- Mg3Cu3P4 in P-43m: PBEsol volume 17.4 Å³ per atom
- Ba₂ZnO₃ in P-3m1: vdW-DF-C09 mean electron mass 0.32 electron masses
- ZrAg3 in Pm-3m: PET-OMat-S (machine-learned potential) bulk modulus 91 GPa
- Pd2Pt7AuAg in Cm, -0.5% biaxial strain in the (010) plane: WC density of states within about 0.4 eV of the Fermi level 1.323 states/eV per atom
- Y4IrSe3 in Cmmm: rSCAN density of states within about 0.2 eV of the Fermi level 0.639 states/eV per atom
- Ba3ZrTi2O9 in Amm2, at 12 GPa: PBEsol theoretical band gap 2.20 eV
- LiAgAlInS4 in I-4: MGGAC mean electron mass 0.34 electron masses
- TaTi2C in Cmmm: PBEsol lattice constant a 4.420 Å, lattice constant b 8.534 Å, lattice constant c 2.977 Å, density 8.537 g/cm³, mean distance to the nearest neighbour 2.098 Å
- CrRu₅ in P-62m: r²SCAN density 11.67 g/cm³, mean distance to the nearest neighbour 2.614 Å, lattice constant a 4.657 Å, lattice constant c 4.224 Å, mean distance from the Ru site to its 12 nearest neighbours 2.656 Å
- LaMnIn₅ in P4/mmm, +0.5% biaxial strain parallel to (100): r²SCAN (remark: doubtful) mean in-plane stress, positive in tension 0.585 GPa
- Mg4HgTe5 in R-3m: revTPSS volume 26.7 Å³ per atom
- AuS2Cl in C2221: rev-vdW-DF2 mean electron mass 0.45 electron masses